PBEsol run on Al2GaAs3 (Imm2), (001) in-plane biaxial strain of +3%, no out-of-plane cell relaxation finished: mean distance to the nearest neighbour = 2.510 Å, shortest distance from As to its first shell of neighbours = 2.509 Å, longest distance from As to its first shell of neighbours = 2.517 Å
PBEsol run on Zn5Pt5CdCa (P3m1), in the unit cell of CaCdNi5Zn5 finished: mean distance to the nearest neighbour = 2.492 Å, mean distance from the Pt site to its first shell of neighbours = 2.501 Å